formula & space group & method & ΔH$_f$ [eV atom⁻¹] \\
\hline
Br$_6$In$_2$Zr & P4/mnc, #128 & r2SCAN+rVV10 & -1.24 \\